Q: What does PBEsol give for a neutral Ga vacancy (site 2 of 2) in Ga2AlN3 (P31m) (36-atom cell)?
A: The total spin moment m_s of the cell is 3 Bohr magnetons and the maximum site-projected spin moment is 0.525 Bohr magnetons.

Q: What does r2SCAN+rVV10 give for a Li atom occupying an In lattice site in cadmium indate (CdIn2O4) (I4_1/amd) (on 1 of 8 sublattice sites)?
A: The total spin moment m_s of the cell is 2 Bohr magnetons and the maximum site-projected spin moment is 0.256 Bohr magnetons.

Q: What does HISS give for Mn substituting for V in Ti2VMoC4 (R3m) (1 in 4) (remark: doubtful)?
A: The total spin moment m_s of the cell is 5.111 Bohr magnetons.

Q: What does BEEF-vdW give for a Ge atom occupying a Ga lattice site in GaKPo2 (I4/mcm) (on 1 of 8 sublattice sites) (remark: doubtful)?
A: The total spin moment m_s of the cell is 0.489 Bohr magnetons and the maximum site-projected spin moment is 0.040 Bohr magnetons.

Task: estimate the LDA result for a neutral F monovacancy in potassium hexafluoroiridate(IV) (K2IrF6) (P-3m1) (cell size N_atoms = 27).
Answer: total spin moment m_s of the cell 2 Bohr magnetons and maximum site-projected spin moment 0.539 Bohr magnetons

Task: estimate the r2SCAN+D3(BJ) result for a neutral F monovacancy (6-fold site) in LaF2I (R-3m) (cell size N_atoms = 32).
Answer: total spin moment m_s of the cell 1 Bohr magnetons and maximum site-projected spin moment 0.096 Bohr magnetons

Q: What does LAK give for a neutral As monovacancy in Al3GaP2As2 (Amm2) (cell size N_atoms = 32)?
A: The total spin moment m_s of the cell is 1 Bohr magnetons and the maximum site-projected spin moment is 0.081 Bohr magnetons.

Q: What does TM give for a neutral K monovacancy in NaK2I3 (Immm) (cell size N_atoms = 30) (remark: doubtful: the moment doesn't fit the electron count, so bands are partly filled on this k-mesh)?
A: The total spin moment m_s of the cell is 0.858 Bohr magnetons and the maximum site-projected spin moment is 0.104 Bohr magnetons.

Q: What does LDA give for a Ru atom occupying a Ti lattice site in VTiMnSe4 (P1) (on 1 of 4 sublattice sites)?
A: The total spin moment m_s of the cell is 0.000 Bohr magnetons and the maximum site-projected spin moment is 4.186 Bohr magnetons.

Q: What does HISS give for a neutral S vacancy (site 3 of 4) in ZrTi2VS8 (P-1) (36-atom cell)?
A: The total spin moment m_s of the cell is 5 Bohr magnetons and the maximum site-projected spin moment is 1.806 Bohr magnetons.

Task: estimate the TASK result for a N atom occupying an O lattice site (site 2 of 2) in CuAsO4 (C2/c) (dopant: N, 6.25%).
Answer: total spin moment m_s of the cell 0.997 Bohr magnetons and maximum site-projected spin moment 0.794 Bohr magnetons

Task: estimate the r2SCAN+D4 result for neutral Al on the P site in Al3Ga3N4P2 (P-4m2) (cell size N_atoms = 48) (remark: doubtful: the moment doesn't fit the electron count, so bands are partly filled on this k-mesh).
Answer: total spin moment m_s of the cell 0.667 Bohr magnetons and maximum site-projected spin moment 0.118 Bohr magnetons

Q: What does PBEsol give for a neutral Ni vacancy in Ca3MnNiO6 (R-3c) (44-atom cell) (remark: not the ground state)?
A: The total spin moment m_s of the cell is 16 Bohr magnetons and the maximum site-projected spin moment is 2.320 Bohr magnetons.

Task: estimate the OFR2 result for a N atom occupying an O lattice site (next to 1 H and 1 S) in kieserite-type H2CoSO5 (dopant: N, 5%).
Answer: total spin moment m_s of the cell 13 Bohr magnetons and maximum site-projected spin moment 2.796 Bohr magnetons

Q: What does r2SCAN+rVV10 give for a Pt atom occupying an Ag lattice site in B1 silver(I) chloride (on 1 of 16 sublattice sites)?
A: The total spin moment m_s of the cell is 1 Bohr magnetons and the maximum site-projected spin moment is 0.675 Bohr magnetons.

Q: What does LDA give for an Y atom occupying a Ti lattice site in baddeleyite-type titania (P2_1/c) (dopant: Y, 25%)?
A: The total spin moment m_s of the cell is 1 Bohr magnetons and the maximum site-projected spin moment is 0.323 Bohr magnetons.

Q: What does r2SCAN+D3(BJ)-ATM give for a Sc atom occupying a Ca lattice site in AlCa3Na3Sb4 (P6_3mc) (on 1 of 12 sublattice sites) (remark: doubtful)?
A: The total spin moment m_s of the cell is 0.500 Bohr magnetons and the maximum site-projected spin moment is 0.358 Bohr magnetons.

Q: What does PBEsol give for a neutral In monovacancy (site 4 of 5) in In5ScN6 (P3m1) (cell size N_atoms = 36)?
A: The total spin moment m_s of the cell is 3.001 Bohr magnetons and the maximum site-projected spin moment is 0.489 Bohr magnetons.

Q: What does LDA give for neutral Mo on the vanadium site in MoVF6 (R-3) (cell size N_atoms = 32) (remark: doubtful)?
A: The total spin moment m_s of the cell is 9 Bohr magnetons and the maximum site-projected spin moment is 2.254 Bohr magnetons.

Q: What does r2SCAN give for an Ir atom occupying a W lattice site in ReO3-type tungstic oxide (on 1 of 8 sublattice sites) (remark: doubtful: the moment doesn't fit the electron count, so bands are partly filled on this k-mesh)?
A: The total spin moment m_s of the cell is 2.333 Bohr magnetons and the maximum site-projected spin moment is 0.875 Bohr magnetons.

Task: estimate the EV93 result for a P atom occupying a S lattice site in Bi2Ag2O2SSe (P4mm) (on 1 of 4 sublattice sites) (remark: doubtful).
Answer: total spin moment m_s of the cell 0.978 Bohr magnetons

Task: estimate the PBEsol+U result for a neutral O interstitial in PbPoMnO6 (P312) (cell size N_atoms = 27).
Answer: total spin moment m_s of the cell 11 Bohr magnetons and maximum site-projected spin moment 2.955 Bohr magnetons

Q: What does LDA give for a Re atom occupying a Sb lattice site (next to 6 Se) in Sb2Se2Te (R3m) (dopant: Re, 25%) (remark: doubtful)?
A: The total spin moment m_s of the cell is 0.105 Bohr magnetons and the maximum site-projected spin moment is 0.061 Bohr magnetons.

Task: estimate the r2SCAN result for a neutral S-on-P antisite in CsVP2S7 (C2) (33-atom cell).
Answer: total spin moment m_s of the cell 5 Bohr magnetons and maximum site-projected spin moment 1.778 Bohr magnetons

Q: What does r2SCAN+D3(BJ)-ATM give for a neutral P vacancy (site 5 of 8) in In3Ga3Al2P8 (Pm) (32-atom cell) (remark: doubtful: the moment doesn't fit the electron count, so bands are partly filled on this k-mesh)?
A: The total spin moment m_s of the cell is 0.889 Bohr magnetons and the maximum site-projected spin moment is 0.083 Bohr magnetons.

Task: estimate the r2SCAN result for a neutral F interstitial in matlockite-type BaFI (P4/nmm) (cell size N_atoms = 24) (remark: doubtful).
Answer: total spin moment m_s of the cell 0.333 Bohr magnetons and maximum site-projected spin moment 0.079 Bohr magnetons

Task: estimate the AM05 result for a neutral Te interstitial in FeBaTeO6 (P312) (cell size N_atoms = 27).
Answer: total spin moment m_s of the cell 11.93 Bohr magnetons and maximum site-projected spin moment 3.457 Bohr magnetons

Task: estimate the HSE06 result for a neutral Sb monovacancy (7-fold site) in MnSb4Se7 (C2/m) (cell size N_atoms = 36) (remark: not the ground state).
Answer: total spin moment m_s of the cell 12 Bohr magnetons and maximum site-projected spin moment 4.468 Bohr magnetons

Task: estimate the BLYP result for a neutral C monovacancy in Y2CN2O2 (P6_3/mmc) (cell size N_atoms = 42).
Answer: total spin moment m_s of the cell 2 Bohr magnetons and maximum site-projected spin moment 0.813 Bohr magnetons

Task: estimate the SOGGA11 result for a Na atom occupying a Ba lattice site in barium orthogermanate (Ba2GeO4) (I4/mmm) (on 1 of 10 sublattice sites).
Answer: total spin moment m_s of the cell 1 Bohr magnetons and maximum site-projected spin moment 0.052 Bohr magnetons

Task: estimate the HSE06 result for a neutral N interstitial in TaFe4In (F-43m) (24-atom cell).
Answer: total spin moment m_s of the cell 36.03 Bohr magnetons and maximum site-projected spin moment 2.791 Bohr magnetons

Task: estimate the vdW-DF2 result for an As atom occupying a Se lattice site in AgYSSe (P2_1) (on 1 of 8 sublattice sites) (remark: doubtful: the moment doesn't fit the electron count, so bands are partly filled on this k-mesh).
Answer: total spin moment m_s of the cell 0.809 Bohr magnetons and maximum site-projected spin moment 0.242 Bohr magnetons